Simulation summary

Within r2SCAN, Zn₂GaVN₄ in Pbca is found to have an E_f of -0.57 eV/atom.

Be₄PoSe₃ in P3m1 was studied in r2SCAN+rVV10, where its bulk modulus K equals 71 GPa.

Within r2SCAN, the LiFe₂Ir₄Ga(1 0 2) surface in I4₁/amd is found to have an E_vac − E_F of 4.73 eV.

Within r2SCAN+rVV10, Rb₂Ba₄Sr₂Ti₇O₂₀Cl₂ in Fmm2 is found to have a crystal density of 5.22 g/cm³, a formation energy with respect to competing phases of 65 meV atom⁻¹ and a cohesive energy per atom of 6.23 eV/atom.